We ran ωB97X-D3(BJ) on gaseous TeH(OtBu)⁻ (doublet, anion of: (tert-butoxo)hydridotellurium) and found that its Te-H distance (center to ligand) is 1.654 Å, its Te-O distance is 2.467 Å and its H-Te-O angle is 81 degrees.